Formula	Symmetry	System	Method	Lattice constant a [Å]	Lattice constant b [Å]	Lattice constant c [Å]	Density [g/cm³]	Mean distance to the nearest neighbour [Å]	Shortest distance from Mo to its first shell of neighbours [Å]
MoGeSi	Cmcm, No. 63	under biaxial strain of +1% in the (010) plane	DFT (PBE)	4.686	8.041	4.681	7.405	2.642	2.669